Ru(0001) on top of HfMo2(111) | r2SCAN+rVV10 | work of separation: 5.48 J/m² | shortest distance across: 2.66 Å | contact potential: 0.411 eV
PtCoO2(01-12) on top of MgO2H2(0001) | r2SCAN+rVV10 (remark: this method failed a lab check: work of separation) | work of separation: 0.483 J/m²
SrF2(110) on top of AlF3(11-20), lattice match 2 | r2SCAN+rVV10 | work of separation: 0.745 J/m² | shortest distance across: 1.81 Å | interface dipole: -4.20 eV
PbBrF(001) on top of ZnTe(100), lattice match 2 | r2SCAN+rVV10 | work of separation: 0.484 J/m² | shortest distance across: 2.81 Å | interface dipole: -0.0425 eV
Ni(111) on top of Ta2C(0001) | r2SCAN+rVV10 | work of separation: 5.68 J/m² | shortest distance across: 2.43 Å | contact potential: 0.128 eV
ZnF2(110) on top of CaTe(100) | r2SCAN+rVV10 | work of separation: 0.808 J/m² | shortest distance across: 2.05 Å | interface dipole: 1.39 eV
Fm-3m KH(100) on R3m InGaZnO4(11-20) | r2SCAN+rVV10 | work of separation: 1.08 J/m² | shortest distance across: 1.69 Å | interface dipole: -2.36 eV
bilayer Nb3TeI7 | r2SCAN+rVV10 | work of separation: 0.262 J/m² | shear stiffness: 14.3 GPa/nm | gap between the layers' outermost nuclei: 3.08 Å
CaCN2(01-12) on top of ZnSe(100) | r2SCAN+rVV10 | work of separation: 0.655 J/m² | shortest distance across: 2.10 Å | interface dipole: -1.58 eV
P42/mnm SnO2(100) on P-3m1 MgBr2(0001) | r2SCAN+rVV10 | work of separation: 0.241 J/m² | shortest distance across: 3.19 Å | interface dipole: 0.466 eV
SiTe2(01-11) on top of NaH(100) | r2SCAN+rVV10 (remark: this method failed a lab check: work of separation) | work of separation: 0.165 J/m²
Au(100) on top of CaS(100) | r2SCAN+rVV10 (remark: this method failed a lab check: work of separation) | work of separation: 0.945 J/m²
Pm-3m BaNbO3(100) on P41212 Ti5Si4(001) | r2SCAN+rVV10 | work of separation: 2.60 J/m² | shortest distance across: 1.87 Å | contact potential: -0.963 eV
AlP(110) on top of ZnSnF6(01-12) | r2SCAN+rVV10 | work of separation: 1.05 J/m² | shortest distance across: 1.79 Å | interface dipole: -1.42 eV
Pm-3n V3Sn(100) on F-43m BN(100), fit 2 | r2SCAN+rVV10 (remark: this method failed a lab check: work of separation) | work of separation: 4.10 J/m²
In(101) on top of Ag2SO4(001) | r2SCAN+rVV10 (remark: this method failed a lab check: work of separation) | work of separation: 0.877 J/m²